Calculated properties

A germanium atom occupying a nitrogen lattice site in β-N4Si3 (on the N site with 3 Si neighbours at a mean 1.74 Å, net spin 1 μB at charge 0 and 0 μB at charge -1, in a metastable form at charge 0) was studied in DD-r2SCAN (remark: one charge is never the lowest (negative U); it has rearranged away from the named sites; such values missed their lab check), where its vertical emission energy if radiative (electron capture at charge 0) equals 2.45 eV, its vertical photoionization energy (electron release from charge -1) equals 4.96 eV, its vertical emission energy if radiative (hole capture at charge -1) equals 1.99 eV and its vertical photoionization energy (hole release from charge 0) equals 4.50 eV. Within DD-r2SCAN, an iridium atom occupying a hafnium lattice site in baddeleyite-type HfO2 (net spin 1 μB at charge -2 and 0 μB at charge -3) (remark: one charge is never the lowest (negative U); the host also self-traps holes; such values missed their lab check) is found to have a vertical emission energy if radiative (hole capture at charge -3) of 3.72 eV and a vertical photoionization energy (hole release from charge -2) of 5.77 eV. Within GGA-PBEsol, Al-site Rh at the [1-10] symmetric tilt Σ3 (112) grain boundary in CsCl-type RhAl (one antisite atom per 0.87 nm²) (remark: not checked against measurements) is found to have a Rice-Wang change in the work of separation per antisite atom (negative if embrittling) (antisite atom at its most stable site on either fracture surface) of 0.97 eV. the gas-phase reaction HF + cyclo[CH2SiH2CH2SiH2] → CH3SiH2CH2SiH2F (second reactant: a molecular model of a carbosilane ring of two Si; surface modeled: a low-k organosilicate) was studied in PBE0-D3(BJ)//ωB97X-D3(BJ) (remark: not checked against measurements), where its activation enthalpy at 298 K (from separated reactants, singlet path) equals 89.2 kJ/mol. Within HSE06 on r2SCAN+rVV10 geometries, the 2H polytype of WS2 (P63/mmc) with arsenic replacing 6.25% of the sulfur (2.3×10²¹ dopant atoms per cm³) (bulk layered crystal, periodic array of neutral dopants, at the undoped r2SCAN+rVV10 lattice, no spin-orbit coupling) (remark: not checked against measurements) is found to have a Fermi level below the valence band edge (undoped host with as many holes in rigid bands) of 0.745 eV and a density of states at the Fermi level (undoped host with as many holes in rigid bands) of 9.6e+21 per eV per cm³. the aqueous cleavage of the B-O bond of [B(OH)2F-OSiH3]⁻ (a cluster model of borosilicate glass) by H3PO4 (3 further explicit waters, etchant at 1 mol/L, dissociative path) was studied in ωB97M-V/C-PCM//B3LYP-D4 (remark: this method missed its lab check), where its Gibbs energy barrier at 25 °C (largest rise from the reactants or any minimum reached first) equals 35.0 kJ/mol and its log10 of the Eyring rate per bond in s⁻¹ (25 °C, 1 mol/L of etchant) equals 6.7. Within CCSD(T)//ωB97X-D3(BJ), the gas-phase dissociative electron attachment e⁻ + BH(NMe3) → B(NMe3) + H⁻ (remark: not checked against measurements; a ground state's spin is unsure) is found to have a thermochemical threshold energy at 0 K of 2.92 eV. A surface O atom (bonded to 3 Ir, and to Ga of the adsorbate; level with the adsorbate-free surface's top heavy atom) beside intact adsorbed GaEt3 on Ir(111), with a quarter layer of O in fcc hollows (2×2) (coverage 0.98 per nm²) was studied in RPBE ΔSCF on r2SCAN+rVV10 geometries (remark: its lab check passed, but had no case like this; at best metastable, as a reacted form is lower), where its core-level O 1s binding energy (from the Fermi level, calibrated to one measured line) equals 530.61 eV. Within ωB97M-V without VV10//ωB97X-D3(BJ), gaseous ZrClI (name: chloroiodozirconium) is found to have a dipole moment of 1.63 D. Within DD-r2SCAN + one-dimensional multiphonon theory with HSE06 coupling, an arsenic atom occupying a silicon lattice site neighboring interstitial hydrogen in low quartz (O2Si) (net spin 1 μB at charge -1 and 0 μB at charge -2, in a metastable form at charge -1) (remark: one charge is never the lowest (negative U); the pair isn't bound at some charges; one vibration describes it poorly; the repulsion is overstated; depends on where the coupling is taken; such values missed their lab check badly, and real capture can be far faster) is found to have a direct multiphonon capture cross-section at 300 K (electron capture at charge -1) of 8.7e-22 cm². Within rev-vdW-DF2//r2SCAN+rVV10, the reaction Mo(C6H6)2 → C12H11Mo* + H* (by C-H scission) at a full inhibitor layer of bis(dimethylamino)dimethylsilane (bound by SiMe2(NMe2)2 → SiC4H12N* + C2H6N*; 1.3 per nm²) on bare W(110) (1.48 nm² cell) (remark: not checked against measurements; the inhibitors move aside, over an unknown barrier) is found to have an activation barrier (from the adsorbed state) of 1.17 eV. Within r2SCAN+rVV10, the reaction PCl3(g) → PCl2* + Cl* (dissociative adsorption) at two bonded surface atoms (bare Si and bare Si) on otherwise H-passivated Si(110) surface (1.25 nm² cell) is found to have a zero-point correction to the adsorption energy before reaction of 0.05 eV and a zero-point correction to the reaction energy (from the separated reactants to the product) of 0.05 eV. Within r²SCAN, C on Si's site next to interstitial H in 4H-SiC (space group P63mc) (4H polytype, charge 0, Cs symmetry, local vibrational mode: the 5th highest of 5, mostly of atoms other than the defect's H and C, in a phonon gap) (remark: its lab check passed, but had no case like this) is found to have an isotope shift of the harmonic wavenumber (D in place of the defect's H) of -12.0 cm-1, a harmonic H/D wavenumber ratio (D in place of the defect's H) of 1.018, an isotope shift of the harmonic wavenumber (¹³C in place of ¹²C at the defect's C) of -0.7 cm-1 and an isotope shift of the harmonic wavenumber (¹³C in place of ¹²C at a C 1.10 Å from the defect's H) of -12.3 cm-1. Within DD-r2SCAN, interstitial iridium in alpha-Al2O3 (space group R-3c) (net spin 0 μB at charge +3 and 1 μB at charge +2, in a metastable form at charge +2) (remark: the same atoms are lower as another defect; from an extrapolated curve; such barriers missed their lab check, and real ones can be far lower) is found to have a classical capture barrier from the configuration-coordinate curves (electron capture at charge +3) of 1.05 eV. wurtzite AlN co-doped with Zn (4.17% of cation sites) and Ge (4.17% of cation sites) (stress-free, one quasi-random Al44Zn2Ge2N48 cell) was studied in GGA-PBEsol, where its static permittivity perpendicular to c (at fixed strain) equals 8.46 and its static permittivity along c (at fixed strain) equals 9.97. the reaction H2* → 2 H* on Al/Sc-terminated Al3Sc(111) precovered with 13.8 N per nm² (1.16 nm² cell) was studied in harmonic transition-state theory on rev-vdW-DF2 (remark: this method missed its lab check on clean surfaces' barriers; the surface itself rearranges; counts from the reactant's rearranged layer; the layer is metastable), where its log10 of the reaction probability per collision from the gas (300 °C, if the layer doesn't block it) equals -8.0.